Calculations on Fr₂SiS₃ (C2/m) with r2SCAN+rVV10 yield a volume per atom of 34.0 Å³/atom.

With r²SCAN, we obtain for GaIr₄Y₄ (C2/m) a Bader volume averaged over Y sites of 15.4 Å3, a Bader volume averaged over Ir sites of 27.7 Å3 and a Bader volume averaged over Ga sites of 16.4 Å3.